Calculated properties

crystal	space group	system	method	remark	result
InRb2Br5	P4/mmm	-	hybrid DFT (HSE06)	-	calculated band gap 2.95 eV
Cu2NiTa	P4mm	-	r2SCAN+rVV10	-	calculated band gap 0.00 eV
Pb4MgS5	Immm	-	AK13	-	electron effective mass 0.37 m_e
InHf	P2_1/m	in the NbIn lattice	DFT-PBEsol	-	resistivity at 300 K 38.9 μΩ cm
BiCdTlCl6	P312	-	MACE-MPA-0 (machine-learned potential)	-	formation energy -1.20 eV/atom
CuPd5	P4/mmm	-	DFT (r2SCAN)	without LO-TO splitting	highest zone-center phonon 230 cm-1
cristobalite-type PNO	I2_12_12_1	[100] axis strained uniaxially by -0.8%	RS-DDH	-	calculated band gap 8.11 eV
Na2PbSnCl6	R3	-1% uniaxial strain along [0001]	hybrid DFT (HSE06)	-	calculated smallest direct gap 4.384 eV